Computed values

fluorinated bixbyite Y₂O₃(111) (3.1 bridging F/nm²) after adsorption of 3.1 HF/nm², surface unit cell of 1.94 nm²
functional: r2SCAN+rVV10
remark: a rebuilt layer, which a real surface needn't reach
shift of the vacuum level from the unmodified surface (against the potential deep in the slab): -1.10 eV

Cr at the Σ3 (111)[1-10] symmetric tilt grain boundary in bcc Mo, most stable site, one solute atom per 0.69 nm²
functional: r2SCAN
shortest Cr-Mo distance from the solute: 2.37 Å
Bader charge of the Cr solute: 0.04 e
Hirshfeld magnetic moment of the Cr solute: 0.00 μB
Voronoi volume of the Cr solute: 14.2 Å³

amorphous Ga-Zn-O with Ga:Zn = 2:1, Ga atom (bonded to 4 O at 1.83 to 1.93 Å), quenched sample no. 7, free of defects
functional: r2SCAN with semicore states
remark: such values missed their lab check; a learned potential made the glass; the sign means little, as η is near 1
quadrupole coupling C_Q of ⁷¹Ga: 20.8 MHz

otherwise uncovered germanium (001) surface with 2×1 periodicity, reaction CH3* → CH2* + H* (decomposition of an adsorbed fragment; the group's H moves to a surface Ge atom that is bonded to its site, and its C atom bonds to a surface Ge atom that is bonded to its site) at neighbouring atoms of two dimers in one row (Ge-CH3 and Ge-H), surface cell area 2.56 nm²
functional: HSE06-D3(BJ)//r2SCAN+rVV10
remark: not checked against measurements
reaction energy: 0.59 eV

t-ZrO₂, Fe at the Zr position
functional: r2SCAN with HSE06 band edges
remark: such peaks were too low in GaN; this method missed its lab check on levels
emission peak if radiative (hole capture at charge -2): 2.92 eV

initially clean Al(110) surface with Cl at a coverage of 6.7 × 10¹⁴ cm⁻², recoil ejection of Cl from the surface, outermost Cl atom with 1 Cl-Al bond to the surface, recoil along the outward surface normal, 0.90 nm² cell, 0 K
functional: r2SCAN molecular dynamics
remark: this method missed its lab check on differences between elements' cohesive energies; the fragment may still share charge with the slab where its flight was stopped; from the kinematics of one elastic head-on hit from behind, so not a sputtering threshold
minimum He ion energy to give the threshold recoil: 13.1 eV
minimum Ne ion energy to give the threshold recoil: 5.18 eV
minimum Ar ion energy to give the threshold recoil: 4.80 eV
minimum Kr ion energy to give the threshold recoil: 5.73 eV
minimum Xe ion energy to give the threshold recoil: 7.15 eV
minimum electron energy to give the threshold recoil: 72.2 keV

beta-Si₃N₄ (space group P6₃/m, No. 176), C–Ti defect pair (C(Si)–Ti(Si)), charge -3, spin 1/2, about C1 symmetry, nucleus: Ti with 4 N at 1.91 to 2.07 Å, part of the defect and with the most spin
functional: HSE06
remark: transition-metal guests' couplings missed their lab check; much of the isotropic part may be the PAW potential's error; the orbital term is left out, and may be large
principal ⁴⁷Ti hyperfine value (smallest in size): 22.1 MHz
principal ⁴⁷Ti hyperfine value (middle in size): 40.0 MHz
principal ⁴⁷Ti hyperfine value (largest in size): 77.7 MHz
core-polarization part of the isotropic ⁴⁷Ti hyperfine coupling: 57.5 MHz

B–N bond cleavage in B(NH₂)(OH)–NHB(NH₂)₂ (cluster model of BN) by aqueous HF, microsolvated by 3 extra waters, 1 mol/L etchant, associative route
functional: DLPNO-CCSD(T)/CBS//B3LYP-D4 plus ωB97M-V/SMD solvation
remark: this method missed its lab check; the change with temperature is unreliable; probably overstates the barrier, as another protonated group would leave first
log10 of the Eyring rate per bond in s⁻¹ (80 °C, 1 mol/L of etchant): 5.2

Al3Sc (space group Pm-3m), added Sc atom, having taken the site of one Al, which it pushed off
functional: PBEsol + dilute-defect thermodynamics
remark: not checked against measurements; may not be converged with the cell's size
effective formation energy at low temperature (stoichiometric crystal): 4.54 eV

amorphous Ga-Zn-O with Ga:Zn = 1:1, O atom (neighbours Ga at 1.83 Å (which has 4 O), Zn at 1.97 Å (4 O), Zn at 2.03 Å (5 O)), defect-free cell from quench 8, reconstructed into a lower-energy geometry, 1 eV spectral smearing, energy scale anchored to the experimental peak of ZnO
functional: r2SCAN with half a core hole
remark: not checked against measurements; a learned potential made the glass
peak cross-section of the O K-edge absorption (1st of 4 peaks): 1.05 Mb
peak cross-section of the O K-edge absorption (2nd of 4 peaks): 0.86 Mb
peak cross-section of the O K-edge absorption (3rd of 4 peaks): 0.82 Mb
peak cross-section of the O K-edge absorption (4th of 4 peaks): 0.91 Mb

the reaction Pt(PF3)* → Pt* + PF3* on Pt(111)
functional: rev-vdW-DF2
Pt-P distance in the transition state (breaking bond): 2.64 Å
magnitude of the transition state's imaginary frequency (rigid slab): 67 cm-1
net Bader charge on the adsorbate in the transition state: 0.09 e
zero-point correction to the forward barrier: -0.02 eV

hydroxylated monoclinic HfO2(001), with 7.6 bridging OH per nm², then modified (added HF: 0.9 per nm²), recoil ejection of HfF from the surface, kick along the outward normal to the group HfF as a whole, which has 6 Hf-O bonds to the surface and whose Hf lies 1.90 Å below the highest atom, 1.06 nm² cell at 0 K, one trajectory after a recoil of 18.02 eV, the departing fragment being the kicked atoms with any ligands that hung on them, less any that have broken away
functional: r2SCAN molecular dynamics
remark: may be off, as the trajectory didn't conserve energy well
magnetic moment within the departing fragment's atomic spheres (at 115.82 fs): 0.00 μB
magnetic moment within the departing fragment's atomic spheres (at 140.09 fs): 0.00 μB
magnetic moment within the departing fragment's atomic spheres (at 163.88 fs): 0.00 μB
magnetic moment within the departing fragment's atomic spheres (at 188.2 fs): 0.00 μB
magnetic moment within the departing fragment's atomic spheres (at 215.06 fs): 0.00 μB
magnetic moment within the departing fragment's atomic spheres (at 243.98 fs): 0.00 μB

rutile TiO₂ (space group P4₂/mnm, No. 136), Mn at the Ti position, charge -1, spin 2, about D2h symmetry, nucleus: Ti with 6 O at 1.89 to 2.00 Å, 2.9 Å from the atom with the most spin, mean of 2 alike
functional: PBEsol on HSE06 geometries
remark: hardly checked against measurements for such a metal
isotropic ⁴⁷Ti hyperfine coupling a: -1.23 MHz
axial ⁴⁷Ti hyperfine coupling b (A∥ = a + 2b): -0.17 MHz

Pd_5/1T-HfS₂ (monolayer), lowest-lying isomer found, unreacted with the support
functional: rev-vdW-DF2
remark: the same calculation in r2SCAN+rVV10 missed its lab check; rests on an intact structure that is metastable against reacting with the surface
energy to split into adsorbed clusters of 3 and 2 atoms: 0.00 eV

Si3N4 on the polar faces of GaN, N atom (bonded to 3 Si at 1.66 to 1.73 Å; 2.3 Å from the defect's centre; 3.9 Å into the amorphous Si3N4 from the interface at the N face (000-1) of GaN) at an N vacancy (charge -1; 4.0 Å into the amorphous Si3N4 from the interface at the N face (000-1) of GaN) in a stack
functional: HSE06
remark: one small model of the interface; a bond of the stack has broken
intrinsic-atomic-orbital (IAO) charge of N (ground state): -1.14 e

ZnO, Pd at the Zn position, lowest-energy configuration for each charge state
functional: DD-r2SCAN
remark: not checked against measurements
relaxation volume (charge 0): 5.3 Å³
slope of the formation energy with tensile biaxial strain in the (001) plane (charge 0): -95 meV/%
slope of the formation energy with tensile strain under uniaxial stress along [100] (charge 0, minimum over orientations): -58 meV/%
slope of the formation energy with tensile strain under uniaxial stress along [100] (charge 0, maximum over orientations): -10 meV/%

c-BP, K at the B position, at the chemical-potential limit giving the lowest formation energy, Δμ(K) = -0.59 eV, Δμ(B) = -0.41 eV (elemental references)
functional: r2SCAN with HSE06 band edges
remark: not converged with the cell's size; an unsure finite-size correction; not checked against measurements
formation energy with Fermi level at valence band top (charge +3): 8.98 eV

reaction Rh(acac)(cod)(g) + 67/6 O3(g) → Rh(s) + 13 CO2(g) + 19/2 H2O(g), acac: acetylacetonate, cod: 1,5-cyclooctadiene
functional: ωB97M(2) with measured sublimation enthalpies
remark: the same calculation in ωB97M-V missed its lab check
reaction enthalpy at 298 K: -93.12 eV

alpha-Al2O3 (space group R-3c), Ge on Al's site next to Hf on Al's site, charge -1, spin 1/2, about C3 symmetry, nucleus: O with 4 Al at 1.86 to 1.98 Å, 3.02 Å from the atom with the most spin, mean of 3 alike
functional: DD-PBE0 on HSE06 geometries
isotropic ¹⁷O hyperfine coupling a: -21.0 MHz
axial ¹⁷O hyperfine coupling b (A∥ = a + 2b): -2.66 MHz
quadrupole coupling eQVzz/h of ¹⁷O: 2.28 MHz
net spin on the atom (in its Voronoi cell): 0.031 electrons

reactant complex of the gas-phase protolysis MnCp2 + CH3CH2OH → Mn(CH3CH2O)Cp + CpH, sextet
functional: PW6B95-D3(BJ)//ωB97X-D3(BJ)
remark: not checked against measurements; a ground state's spin is unsure
enthalpy at 298 K relative to the separated reactants: -31.6 kJ/mol

AlN, Ir at the Al position, defect charge -1, spin moment 3 μB, concentration 1·10²⁰ cm⁻³, neglecting scattering by free electrons and holes
functional: r2SCAN + T-matrix and Boltzmann transport
remark: this method missed its lab check on dopants that give free carriers; leaves out scattering by the defect's spin or reorientation
mean phonon-defect scattering rate from the mass change alone (2 THz): 8.2 ns⁻¹
mean phonon-defect scattering rate from the mass change alone (3 THz): 160 ns⁻¹
mean phonon-defect scattering rate from the mass change alone (4 THz): 530 ns⁻¹
mean phonon-defect scattering rate from the mass change alone (6 THz): 86 ns⁻¹
mean phonon-defect scattering rate from the mass change alone (8 THz): 56 ns⁻¹
mean phonon-defect scattering rate from the mass change alone (12 THz): 76 ns⁻¹

Ru-site Ga in amorphous Ru₄₆W₂₈N₂₆, site-averaged
functional: r2SCAN
remark: not checked against measurements; a learned potential made the glass; only 2 sites gave a value
substitution energy (against bulk Ga and bulk Ru): -0.40 eV

a-In–Ga–Zn–O with cation ratio In:Ga:Zn = 2:1:2, O atom (bonded to 1 In, 1 Ga and 1 Zn; 3.17 Å from the defect) at interstitial H (charge +1; as a hydroxyl; nearest metals Zn at 2.4 Å, Zn at 2.5 Å, Zn at 2.5 Å, In at 2.6 Å and In at 3.0 Å)
functional: LAK on r2SCAN geometries
remark: such values missed their lab check; a learned potential made the glass; includes a lasting rearrangement of the glass
quadrupole coupling C_Q of ¹⁷O: -4.28 MHz

H-covered Ge(001)-2×1, reaction GaCl3(g) + H* → GaCl2* + HCl(g) (exchange with a surface group; the two bonds swap partners) at a surface Sn atom next to Ge, 2.56 nm² cell
functional: rev-vdW-DF2//r2SCAN+rVV10
remark: not checked against measurements
activation barrier (from the adsorbed state): 0.90 eV
transition-state energy (relative to the separated reactants): 0.09 eV
reverse barrier (from the adsorbed products): 0.54 eV

aqueous cleavage of the B-O bond of B(OH)F-OSi(OH)3 (a cluster model of borosilicate glass) by HO2⁻ (keeping its O-O bond), microsolvated by 3 extra waters, 1 mol/L etchant, associative route
functional: PBE0-D3(BJ)/SMD//B3LYP-D4
remark: this method missed its lab check
Gibbs energy of the reactant complex relative to the separated reactants (25 °C): -29.5 kJ/mol
Gibbs energy of the first transition state relative to the separated reactants (B-O forms and H transfer, 25 °C): -12.2 kJ/mol
Gibbs energy of the intermediate relative to the separated reactants (adduct, 25 °C): -70.4 kJ/mol
Gibbs energy of the second transition state relative to the separated reactants (B-O breaks, 25 °C): 12.1 kJ/mol
Gibbs energy of the product complex relative to the separated reactants (25 °C): -55.4 kJ/mol

a-In–Ga–Zn–O with cation ratio In:Ga:Zn = 2:3:1, In atom (bonded to 5 O; to 6 O without the defect; 2.34 Å from the defect) at an O vacancy (charge +2; the missing O was bonded to 4 In; nearest metals In at 2.0 Å, In at 2.3 Å, In at 2.3 Å, In at 2.4 Å and Ga at 3.8 Å)
functional: LAK on r2SCAN geometries
remark: such values missed their lab check, which had only other elements; a learned potential made the glass; includes a lasting rearrangement of the glass
quadrupole coupling C_Q of ¹¹⁵In: -96 MHz

α-cristobalite SiO2(101) with 4.9 single silanols per nm², C atom (in a molecule with no bond to the surface; bonded to 3 H and C) of intact adsorbed (1,5-cyclooctadiene)(ethylcyclopentadienyl)iridium, coverage 0.61 per nm²
functional: r2SCAN ΔSCF on r2SCAN+rVV10 geometries
remark: its lab check passed, but had no case like this
core-level C 1s binding energy (from the vacuum level of the adsorbate-free surface, calibrated to one measured line): 290.46 eV

adsorbed layer of O atoms on Al-terminated Ni₂Al₃(101̄1), 1.21 nm² surface supercell
functional: rev-vdW-DF2
remark: not checked against measurements; the surface itself rearranges
mean formation energy per adsorbate (6.6 per nm², against O2(g)): -4.53 eV
mean formation energy per adsorbate (12.4 per nm², against O2(g)): -4.44 eV

reaction Ru(tmm)(CO)3* → Ru(tmm)(CO)2* + CO* on Ru(10-15) precovered with 11.8 H per nm², 1.69 nm² cell, tmm: trimethylenemethane
functional: r2SCAN+rVV10//rev-vdW-DF2
remark: the same calculation in rev-vdW-DF2 missed its lab check on clean surfaces' barriers
energy of the transition state relative to the gas-phase reactant: -4.11 eV

clean Pd(111), surface Pd atom (bonded to 9 Pd, and to O of the adsorbate; 0.1 Å above the adsorbate-free surface's top heavy atom; one of 3 alike) beside adsorbed atomic O, surface concentration Γ = 0.95 nm⁻²
functional: PBEsol ΔSCF on r2SCAN+rVV10 geometries
core-level Pd 3d5/2 binding energy (from the Fermi level, calibrated to one measured line): 335.47 eV
core-level Pd 3d5/2 binding-energy shift (relative to the substrate's own line): 0.38 eV

gas-phase abstraction process Al(CH₃CH(CH₃)O)(CH₃)₂ + F → Al(CH₃C(CH₃)O)(CH₃)₂ + HF
functional: PW6B95-D3(BJ)//ωB97X-D3(BJ)
reaction enthalpy at 298 K: -182.6 kJ/mol

gaseous Co(CF3)(CO)3, name: tricarbonyl(trifluoromethyl)cobalt
functional: PBE0-D3(BJ)//ωB97X-D3(BJ)
remark: not checked against measurements
anion vertical detachment energy: 2.90 eV